α-quartz SiO2 (P3221), vacancy of O next to a vacancy of Si, in its lowest form at each charge
functional: HSE06
remark: the supercell may bias an open shell's anisotropy; depends on the cell's size; not checked against measurements
slope of defect formation energy vs. (001) biaxial tensile strain, charge state -1, Fermi level at VBM: -31 meV/%
rate of change of the formation energy with uniaxial-stress tensile strain along [100], q = -1, Fermi energy at the valence band edge, lowest value over orientations: -82 meV/%
strain coefficient of the formation energy (tension positive) for uniaxial loading along [100] with free lateral relaxation, most positive over orientations, charge -1, Fermi level at E$_{V}$: 77 meV/%

amorphous In-Ga-Zn oxide (In:Ga:Zn = 10:1:1), O atom (bonded to 3 In and 1 Zn at 2.07 to 2.27 Å), defect-free, quenched sample 7
functional: r2SCAN
remark: such values missed their lab check; a learned potential made the glass
C_Q(¹⁷O): 3.04 MHz
η (EFG): 0.79

beta-Si3N4 (P63/m), Hg on Si's site, charge -3, spin 1/2, about Cs symmetry, nucleus: N with 3 Si at 1.74 to 1.79 Å, 2.61 Å from the atom with the most spin
functional: HSE06
remark: this charge is never the stable one
¹⁴N principal hyperfine coupling constant (smallest in magnitude): 4.71 MHz
¹⁴N HFC principal value A$_{ii}$ (second largest in magnitude): 4.72 MHz
largest-magnitude principal value of the ¹⁴N hyperfine tensor: 18.1 MHz
core-polarization contribution to the ¹⁴N isotropic hyperfine coupling constant: -4.36 MHz

gas-phase dissociative ionization e⁻ + Pd(NH2)(acac) → Pd(acac) + NH2⁺ + 2 e⁻, acac: acetylacetonato
functional: r2SCAN-D4//ωB97X-D3(BJ)
remark: not checked against measurements
thermochemical reaction threshold ΔE(0 K): 13.43 eV